formula & theory & remark & hopping diffusion barrier in the easiest direction [eV] \\
\hline
adsorbed Pt monomer on compressively strained Ru(0001) (1.5%, biaxial) & DFT-PBEsol & not checked against measurements & 0.234 \\